Simulation summary

When the rupture of the Si–N linkage of Si(NH2)2(OH)-NH2, a molecular model of silicon nitride, by F⁻ together with NH4⁺ in aqueous medium (3 additional explicit water molecules, 1 M preassociated etchant, associative pathway) is calculated with PBE0-D3(BJ)/SMD//B3LYP-D4 (remark: this method missed its lab check), the G(reactant complex) − G(separated reactants) at 25 °C is 3.5 kJ mol⁻¹, the ΔG‡(TS1) vs. separated reactants (Si–F formation, 25 °C) is 36.6 kJ mol⁻¹, the relative Gibbs energy of the intermediate adduct (25 °C, separated reactants taken as zero) is -18.8 kJ mol⁻¹, the G_rel(TS2) at 25 °C (Si–N bond rupture, isolated reactants = 0) is 3.2 kJ mol⁻¹ and the ΔG(separated reactants → product complex) at 25 °C is -56.9 kJ mol⁻¹.